Simulation summary

| Formula | Space group | Case | Functional | Result |
|---|---|---|---|---|
| BaSF | C2/m, monoclinic | - | Boltzmann equation in r2SCAN | coherence fraction κC/(κP + κC) at 300 K from r2SCAN BTE calculations 3.98 %; κph anisotropy (most conductive over least conductive direction) at T = 300 K in r2SCAN 1.49; lattice thermal conductivity along the least conductive direction at 300 K (r2SCAN) 2.13 W/mK; r2SCAN average phonon linewidth-to-frequency ratio at 300 K 2.5 %; directionally averaged lattice thermal conductivity κL at 300 K from the r2SCAN phonon BTE 2.81 W/mK |
| Mg2SnSiP4 | I-4 | - | r2SCAN+rVV10 | net spin moment 0.00 Bohr magnetons per atom |
| CaPo | Fm-3m, cubic | temperature: 300, bands: hse06, carriers: holes, doping: 19 | phonons at Γ and the response to a field (r2SCAN) | relative permittivity εr (static, AMSET input) 12.7; ħω_po 24 meV |
| Cu2MnSn | Fm-3m | - | r2SCAN | D_calc 8.38 g/cm^3; formation energy with respect to competing phases 71 meV atom⁻¹; cohesive energy per atom 3.56 eV/atom; density of states at the Fermi energy 0.25 per eV per atom |